Task: estimate the r2SCAN result for Ga3O4 in C2/m (temperature: 300).
Answer: lattice contribution to the thermal conductivity at 300 K, maximized over direction (Boltzmann equation, r2SCAN functional) 23.13 W/(m K), isotropic average of the lattice thermal conductivity tensor at 300 K without isotopic disorder (phonon Boltzmann equation, r2SCAN meta-GGA) 14.13 W/(m K), Γ_4ph/Γ_total of heat-carrying phonons at 300 K (r2SCAN, BTE) 5.0 %, cutoff MFP giving half of the total lattice thermal conductivity at 300 K by the BTE with the r2SCAN meta-GGA 86.4 nm, lattice thermal conductivity along the a axis at 300 K from the Boltzmann transport equation with r2SCAN 9.60 W/(m K) and lattice contribution to the thermal conductivity along b at 300 K (Boltzmann transport, r2SCAN meta-GGA) 23.13 W/(m K)

Q: What does r2SCAN+rVV10 give for LuNbO3 in Amm2?
A: The theoretical energy band gap is 1.65 eV.

Q: What does r2SCAN+U give for NdCuO3 in R-3c?
A: The G is 89 GPa and the Young's modulus E is 229 GPa.

Q: What does r2SCAN+rVV10 give for Mg2GeSiAs4 in I-4?
A: The calculated density is 3.92 g/cm³, the decomposition energy (negative if stable) is 6 meV atom⁻¹ and the cohesive energy per atom is 3.47 eV per atom.

Task: estimate the r2SCAN+U result for Ti5Cr4GeO18 in P-1.
Answer: minimum optical phonon frequency at q = 0 128 1/cm

Q: What does strained cells' levels (r2SCAN, without spin-orbit coupling) give for alpha-tin(II) sulfide in Pnma (temperature: 300, bands: hse06, carriers: holes, doping: 19)?
A: The deformation potential E_def of the valence band is 4.9 eV.

Q: What does r2SCAN+DMFT at 600 K with U = 9 eV and a fixed double counting give for Mn2Fe2PS3 in Amm2 (u: 9.0, double counting: fixed, bands: r2scan, kelvin: 600)?
A: The change in resistivity ρ on lowering the assumed scattering rate from Γ to Γ/10 is 2 %, the paramagnetic-state power factor at 600 K from dynamical mean-field theory is 0.2 μW/(cm K²) and the electronic contribution to the thermal conductivity of the paramagnetic phase at 600 K (DMFT) is 3.2 W/(m K).

Task: estimate the r2SCAN result for Ir2Ba3O9 in P63/mmc.
Answer: theoretical energy band gap 0.96 eV

Task: estimate the r2SCAN+U result for Cu2MgMn3O8 in R-3m.
Answer: atomic volume 10.2 Å³ per atom

Q: What does Boltzmann equation in PET-MAD, on a structure that the potential relaxed and DFT didn't give for SnCdCs2Se4 in C2/c (temperature: 300)?
A: The κC/(κP + κC) at 300 K (phonon BTE, ML potential) is 54.38 %, the relative weight of the four-phonon channel in the scattering of phonons that carry heat, from MLIP-based Boltzmann transport at 300 K is 20.3 %, the thermal-conductivity-weighted median phonon mean free path at 300 K from the BTE with a machine-learning interatomic potential is 7.4 nm, the 300 K lattice thermal conductivity (LTC) along a from the Peierls–Boltzmann equation using a machine-learned potential is 0.24 W/(m K), the κ_lat along the b axis at 300 K from the phonon Boltzmann equation with a machine-learned potential is 0.25 W/(m K) and the lattice thermal conductivity along the c axis at 300 K (BTE, MLIP) is 0.20 W/(m K).

Q: What does r2SCAN give for PtNi2Fe in P4/mmm?
A: The calculated density is 12.49 g/cm³, the decomposition energy (negative if stable) is -21 meV atom⁻¹, the cohesive energy per atom is 5.14 eV per atom and the electronic density of states at the Fermi level N(EF) is 0.54 per eV per atom.

Q: What does r2SCAN give for GeTa2SbS4 in P-3m1?
A: The middle principal plasma frequency normalised by the highest is 1, the flat-surface absorptance averaged over the solar spectrum is 48 %, the daylight transmittance at a film thickness of 10 nm is 42 %, the −Re(ε)/Im(ε) at a wavelength of 633 nm is 0.00, the R(633 nm) is 50 % and the reflectance contrast between polarisations at 633 nm is 16 points.